DFT results

We ran RPBE on Mn at the coincidence interface of Cu(111) with Ta-terminated rock-salt TaN(111) (one solute atom per 0.72 nm², matched at 13:9 surface cells, rotated by 13.9°, TaN strained by -2.3% and -2.3%) (remark: the same calculation in r2SCAN missed its lab check; an idealized interface, with no sites tried inside the TaN; the partner has distorted; the conductor would break within itself first) and found that its Rice-Wang change in cleavage work per impurity atom (negative when embrittling), impurity left on the Cu side of the cleaved interface is 0.16 eV.

We ran r2SCAN-D4/SMD//B3LYP-D4 on the aqueous cleavage of the Si-Si bond of Si(NH2)3-SiH3 (a cluster model of silicon-rich nitride) by HF2⁻ (3 further explicit waters, etchant at 1 mol/L, an alternative to the lowest path found, associative path) (remark: this method missed its lab check) and found that its maximum Gibbs energy rise from the reactants or any minimum to a later transition state at 25 °C is 80.9 kJ mol⁻¹.

When an ordered alloy with Mn on 1 of 16 Mo sites in molybdenum (Mo) in Im-3m (Mo15Mn cell in Pm-3m, no net charge, uniaxial-stress tension in [100], other stress components zero) is calculated with r2SCAN, the dilatation at 1% applied strain in tension is 0.5 %, the dilatation at 2.5% applied strain in tension is 1.2 %, the dilatation at 5% applied strain in tension is 2.3 %, the dilatation at 7.5% applied strain in tension is 3.4 %, the dilatation at 10% applied strain in tension is 4.4 % and the dilatation at 12.5% applied strain in tension is 5.0 %.

We ran r2SCAN on an O atom (bonded to 2 In and 2 Zn at 2.08 to 2.14 Å) in amorphous 5:1:6 indium-gallium-zinc oxide (melt-quench model no. 5, without defects) (remark: such values missed their lab check; a learned potential made the glass) and found that its ¹⁷O quadrupole coupling constant (C_Q) is 3.94 MHz and its EFG asymmetry parameter η is 0.38.